Computed values

According to PBE, ordered Sc₀.₂₅Al₀.₇₅N (space group P3m1, #156) has a directional harmonic mean hole mass ⟨1/m_h*⟩⁻¹ of 1.362 m_0.

At the PBEsol level, ordered Cs₀.₅Li₀.₅Se (space group P6₃/mmc, #194) shows a directional harmonic mean hole mass ⟨1/m_h*⟩⁻¹ of 0.981 m_0.

According to PBEsol, HgCdBa₂O₄ (space group Pmn2₁, #31) has a directional harmonic mean hole mass ⟨1/m_h*⟩⁻¹ of 1.847 m_0.

At the PBEsol+D3(BJ) level, In3BP4 (space group P-43m) shows a directional harmonic mean hole mass ⟨1/m_h*⟩⁻¹ of 0.456 m_0, a Voigt–Reuss–Hill shear modulus of 40.76 GPa, a Young's modulus (Voigt–Reuss–Hill average) of 105.4 GPa, an elastic stiffness coefficient c11 of 121.7 GPa and an elastic stiffness coefficient c12 of 66.61 GPa.

According to PBEsol, cubic perovskite TiSrO₃ (+1.5% isotropic strain within the (001) plane) (remark: doubtful) has a directional harmonic mean hole mass ⟨1/m_h*⟩⁻¹ of 1.151 m_0.

According to PBE, In₄CdMgS₈ (space group F4̄3m, #216) (remark: doubtful) has a directional harmonic mean hole mass ⟨1/m_h*⟩⁻¹ of 1.167 m_0.

According to PBEsol, CuRhCs₄C₄ (space group P3̄m1, #164) (+4.5% biaxial (112̄0) strain at constant perpendicular cell length) (remark: doubtful) has a directional harmonic mean hole mass ⟨1/m_h*⟩⁻¹ of 4.000 m_0 and an energy difference ΔE with respect to the unstrained lattice of 43.25 meV/atom.

According to PBE, AlIn₂P₂As (space group P3m1, #156) (-3% isotropic strain within the (0001) plane) has a directional harmonic mean hole mass ⟨1/m_h*⟩⁻¹ of 0.173 m_0, an energy difference ΔE with respect to the unstrained lattice of 20.61 meV/atom and an average in-plane normal stress (+ tensile, − compressive) of -4.478 GPa.

At the PBE level, ordered ZnS₀.₆Se₀.₄ (space group Cm, #8) (+3% [001] uniaxial strain, lateral dimensions fixed) shows a directional harmonic mean hole mass ⟨1/m_h*⟩⁻¹ of 0.304 m_0, an energy difference ΔE with respect to the unstrained lattice of 6.623 meV/atom and a σ (uniaxial, tension positive) of 3.405 GPa.

At the PBEsol level, Ga4AlBN6 (space group P3m1) shows a directional harmonic mean hole mass ⟨1/m_h*⟩⁻¹ of 0.598 m_0.

At the r2SCAN level, ZrSn2S5Se (space group P3m1) shows a directional harmonic mean hole mass ⟨1/m_h*⟩⁻¹ of 0.607 m_0.

According to r2SCAN, InGa₅P₆ (space group P3m1, #156) (at the lattice parameters of Ga₅InAs₆) has a directional harmonic mean hole mass ⟨1/m_h*⟩⁻¹ of 0.218 m_0.